Computed values

* orthorhombic TaNb2MoW12 (Fmmm): hybrid DFT (HSE06) density of states within about 0.4 eV of the Fermi level 0.329 states/eV per atom
* NbRhCoCu (F-43m): r2SCAN-L density of states within about 0.2 eV of the Fermi level 0.343 states/eV per atom, mean Fermi velocity 3.781 10⁵ m/s
* rhombohedral ordered RbMo0.5W0.5Cl6 (R-3m), +4.5% biaxial strain in the (0001) plane: MGGAC (remark: doubtful: the average over energy may be far from the value at the Fermi level itself, and can even change the other way) density of states within about 0.4 eV of the Fermi level 0.434 states/eV per atom
* CdCrSi4O10 (P4/ncc): vdW-DF-cx (remark: doubtful: it includes the strain energy of another functional's geometry) energy of formation -2.4 eV per atom